Simulation summary

Task: estimate the r²SCAN result for orthorhombic Ba11InSb3As6 in Iba2, No. 45.
Answer: bulk elastic modulus 27 GPa

Task: estimate the r²SCAN result for monoclinic Fe5Pd7Se8 in Pm, No. 6.
Answer: bulk elastic modulus 92 GPa